Simulation summary

Within optB86b-vdW, Bi substituting for Te (next to 2 Cd and 2 Hg) in Cd4HgS3Te2 (space group Cm) (1 in 6) is found to have a calculated E_gap (HOMO-LUMO) of 0.000 eV.
Within MS0, a neutral O monovacancy (VO) (2-fold site) in K₃NaMo₂O₈ (space group P3̄m1) (42-atom cell) is found to have a calculated E_gap (HOMO-LUMO) of 2.374 eV.
Within vdW-DF-cx, a neutral Sn monovacancy (VSn) (site 3 of 3) in Sn₃Ge₁₂Si (space group P3m1) (48-atom cell) is found to have a calculated E_gap (HOMO-LUMO) of 0.000 eV.
A Sn dopant on a P site (SnP) (next to 1 Al and 3 In) in In₃Al₂NP₄ (space group Cm) (1 in 12) was studied in r²SCAN+D3(BJ), where its calculated E_gap (HOMO-LUMO) equals 0.000 eV.
Within r²SCAN+rVV10, a P dopant on a Se site (PSe) in RbFeSe₂ (space group C2/c) (1 in 16) is found to have a calculated E_gap (HOMO-LUMO) of 0.289 eV.
chalcopyrite CdSnAs₂ was studied in r²SCAN, where its calculated E_gap (HOMO-LUMO) equals 0.022 eV.
HgSe (space group P4₂/mnm) was studied in PBEsol+D3(BJ), where its calculated E_gap (HOMO-LUMO) equals 0.000 eV.
Within HSE06+D3(BJ), a Bi dopant on a Te site (BiTe) (site 1 of 3) in α-As₂Te₃ (space group C2/m) (16.7% Bi) is found to have a calculated E_gap (HOMO-LUMO) of 0.000 eV.
In7P2As3Sb2 (space group Cm) was studied in DFT-LDA, where its calculated E_gap (HOMO-LUMO) equals 0.000 eV.
Within GGA-PBEsol, a neutral Pb vacancy (next to 4 S and 2 Se) in Pb3Sn2SSe4 (space group I4/mmm) (30-atom cell) is found to have a calculated E_gap (HOMO-LUMO) of 0.000 eV.
Within rev-vdW-DF2, a neutral As monovacancy (VAs) (next to 3 Mo) in WMoAs₂Br₂ (space group P3m1) (24-atom cell) is found to have a calculated E_gap (HOMO-LUMO) of 0.000 eV.
Within r²SCAN, a neutral Sn vacancy in RuSn (space group Pm-3m) (32-atom cell) is found to have a calculated E_gap (HOMO-LUMO) of 0.000 eV.
A neutral Cl monovacancy (VCl) in CsLiTeCl₆ (space group P312) (27-atom cell) was studied in LC-ωPBE, where its calculated E_gap (HOMO-LUMO) equals 6.924 eV, its total magnetic moment per cell equals 1 μ_B and its largest local spin magnetic moment μ_spin equals 0.572 μ_B.
SrFeO₆I (space group P312) was studied in HSE (remark: not the ground state), where its calculated E_gap (HOMO-LUMO) equals 3.120 eV and its largest local spin magnetic moment μ_spin equals 4.173 μ_B.
Within HSE, Fe substituting for Ru in MgLa4Ru (space group F-43m) (1 in 4) is found to have a calculated E_gap (HOMO-LUMO) of 0.000 eV.
Within HSE, Li₂CrF₆ (space group P4₂/mnm) is found to have a calculated E_gap (HOMO-LUMO) of 3.030 eV and a largest local spin magnetic moment μ_spin of 1.947 μ_B.
Within r²SCAN+rVV10, a Rh dopant on a W site (RhW) in 2H-WSe₂ (12.5% Rh) is found to have a calculated E_gap (HOMO-LUMO) of 0.000 eV.
A Bi dopant on a Cd site (BiCd) (site 1 of 2) in CdHg₂Te₃ (space group Pm) (1 in 4) was studied in r²SCAN, where its calculated E_gap (HOMO-LUMO) equals 0.000 eV.
Within r²SCAN, a Sn dopant on a P site (SnP) (site 1 of 2) in ZnP₂ (space group Pna2₁) (1 in 16) is found to have a calculated E_gap (HOMO-LUMO) of 0.000 eV.
A Pd dopant on a Cu site (PdCu) in 2H-CuAlO₂ (space group P6₃/mmc) (1 in 8) was studied in RS-DDH, where its calculated E_gap (HOMO-LUMO) equals 1.156 eV, its total magnetic moment per cell equals 1 μ_B and its largest local spin magnetic moment μ_spin equals 0.434 μ_B.
CaSn₃S₄ (space group Cmmm) was studied in SOGGA11, where its calculated E_gap (HOMO-LUMO) equals 0.000 eV.
Within HSE, a neutral Ge vacancy (site 3 of 3) in Si6CGe5 (space group P1) (36-atom cell) is found to have a calculated E_gap (HOMO-LUMO) of 0.028 eV.
A neutral Ge-on-Ag antisite in AgCuHgGeTe4 (space group I-4) (32-atom cell) was studied in HSE, where its calculated E_gap (HOMO-LUMO) equals 0.000 eV.
LuGaB2O5N (space group P1) (far pair) was studied in vdW-DF-C09, where its calculated E_gap (HOMO-LUMO) equals 0.830 eV.
Within DFT-LDA, a neutral Te-on-Cd antisite defect (TeCd) (next to 4 Se) in CdHgSeTe (space group P3m1) (32-atom cell) is found to have a calculated E_gap (HOMO-LUMO) of 0.000 eV.
An As dopant on a Te site (AsTe) (site 1 of 5) in Pb₆SnSe₂Te₅ (space group I4mm) (10% As) was studied in GGA-PBEsol, where its calculated E_gap (HOMO-LUMO) equals 0.000 eV.
An Ir dopant on a W site (IrW) in Ba₃W₂O₉ (space group R3̄c) (1 in 4) was studied in HSE, where its calculated E_gap (HOMO-LUMO) equals 2.537 eV, its total magnetic moment per cell equals 3 μ_B and its largest local spin magnetic moment μ_spin equals 1.497 μ_B.
Within HSE06+D3(BJ), neutral interstitial F (Fᵢ) in VB₂F₈ (space group C2/m) (33-atom cell) is found to have a calculated E_gap (HOMO-LUMO) of 2.256 eV, a total magnetic moment per cell of 8 μ_B and a largest local spin magnetic moment μ_spin of 2.465 μ_B.
A neutral S vacancy in Hg6S2Se3Te (space group P-4m2) (24-atom cell) was studied in GGA-PBEsol, where its calculated E_gap (HOMO-LUMO) equals 0.000 eV and its calculated largest spacing between adjacent energy levels near the Fermi level equals 0.471 eV.
Within HSE, a neutral Bi monovacancy (VBi) in RbInBiH (space group R3m) (32-atom cell) is found to have a calculated E_gap (HOMO-LUMO) of 0.000 eV.
A Ta dopant on a Nb site (TaNb) (next to 1 As and 5 P) in Nb₂AsP (space group Pc) (1 in 16) was studied in GGA-PBEsol (remark: doubtful: the k-points may have missed a band edge, or a crossing of bands), where its calculated E_gap (HOMO-LUMO) equals 0.128 eV.
An I dopant on a Te site (ITe) in RbAuTe (space group P6₃/mmc) (1 in 8) was studied in TPSS, where its calculated E_gap (HOMO-LUMO) equals 0.000 eV.